With harmonic transition-state theory on RPBE//rev-vdW-DF2, we obtain for chlorine loss from adsorbed SiCl₂ (SiCl₂* → SiCl* + Cl*) on the Mo/Si-terminated (110) slab of tetragonal MoSi₂ a log10 k_fwd (s⁻¹) at 200 °C of 11.2, a log10 k_fwd (s⁻¹) at 300 °C of 11.5, a log10 k_fwd (s⁻¹) at 400 °C of 11.7, a log10 of the reverse rate constant in s⁻¹ at 300 °C, per site at unit coverages of 7.7 and a log10 of the reaction probability per incident gas molecule at 300 °C of 0.0.
With harmonic transition-state theory on rev-vdW-DF2, we obtain for Co(CH₂CHCH₂)(CO)₃* dissociation into Co(CH₂CHCH)(CO)₃* and H* on Si-terminated CoSi₂(111) with 6.1 preadsorbed Co atoms per nm² (1.49 nm² cell) (remark: this method missed its lab check on clean surfaces' barriers; a bond is so stretched that an adsorbate may be little more than its pieces; may be too fast, as any rise to the separated fragments isn't counted; further bonds break past the saddle) a log10 k_fwd (s⁻¹) at 200 °C of 0.9, a log10 k_fwd (s⁻¹) at 300 °C of 3.1 and a log10 k_fwd (s⁻¹) at 400 °C of 4.6.
Calculations on the reaction Al(N(CH3)2)2(acac)* → Al(N(CH3)2)2* + acac* on Al/Cu-terminated η2-CuAl(001) (axes b < c < a) (acac: acetylacetonate) with harmonic transition-state theory on rev-vdW-DF2 (remark: this method missed its lab check on barriers; no saddle, and the path may rise further) yield a log10 k_fwd (s⁻¹) at 200 °C of -0.3, a log10 k_fwd (s⁻¹) at 300 °C of 2.2, a log10 k_fwd (s⁻¹) at 400 °C of 3.9, a log10 of the reverse rate constant in s⁻¹ at 300 °C, per site at unit coverages of 2.6 and a log10 of the reaction probability per incident gas molecule at 300 °C of 0.0.
With harmonic transition-state theory on optB88-vdW//rev-vdW-DF2, we obtain for the reaction HfHCpCl* → HfH(Cp)* + Cl* on Hf/N-terminated HfN(100) (remark: the same calculation in rev-vdW-DF2 missed its lab check on barriers) a log10 k_fwd (s⁻¹) at 200 °C of 3.8, a log10 k_fwd (s⁻¹) at 300 °C of 5.3, a log10 k_fwd (s⁻¹) at 400 °C of 6.4 and a log10 of the reverse rate constant in s⁻¹ at 300 °C, per site at unit coverages of 8.8.